[r2SCAN+rVV10] Hf(NMe2)4 adsorbed on Ru(0001), with a quarter layer of O in hcp hollows (2×2), coverage 0.99 per nm², intact: surface deformation energy = 0.59 eV, E_def(adsorbate) = 2.98 eV, ΔE_int of the deformed adsorbate and slab = -6.74 eV, non-local dispersion part of the adsorption energy = -1.47 eV
[r2SCAN+rVV10] Zr(NMe2)4 adsorbed on W(110), with half a layer of O in threefold hollows (2×1), associative (non-dissociative) adsorption at 0.88 nm⁻² (remark: partly dissociated, with a bond stretched by over 18%): surface deformation energy = 0.80 eV, E_def(adsorbate) = 2.89 eV, ΔE_int of the deformed adsorbate and slab = -6.79 eV, non-local dispersion part of the adsorption energy = -1.41 eV
[r2SCAN+rVV10] SiH₃Cl on an amorphous SiO₂ film surface with [OH] = 4.1 nm⁻², associative (non-dissociative) adsorption at 0.69 nm⁻² (remark: one small patch, and a learned potential made the glass; the surface is metastable, as it has a lower form): surface deformation energy = 0.02 eV, E_def(adsorbate) = 0.02 eV, ΔE_int of the deformed adsorbate and slab = -0.59 eV, non-local dispersion part of the adsorption energy = -0.24 eV, ΔZPE of adsorption = 0.03 eV, maximum adsorbate vibrational wavenumber (harmonic approximation) = 2281 cm^-1
[r2SCAN+rVV10] atomic N adsorbed on TiN(111), with a full layer of O in the places of the next N, and H on one O in three, surface concentration 1.08E14 cm-2 (remark: an idealized termination; a bond of the surface opens): surface deformation energy = 3.24 eV, ΔE_int of the deformed adsorbate and slab = -8.53 eV, non-local dispersion part of the adsorption energy = 0.05 eV, ΔZPE of adsorption = 0.10 eV, maximum adsorbate vibrational wavenumber (harmonic approximation) = 745 cm^-1